DFT results

At the r²SCAN+rVV10 level, SrAs2 (space group P21/m) shows a width of the hyperbolic range of photon energy of 0.00 eV, a chroma C* of 3, a lightness L* of 66, a redness a* of 3, a yellowness b* of -1 and a share of sunlight that a flat surface absorbs of 63 %.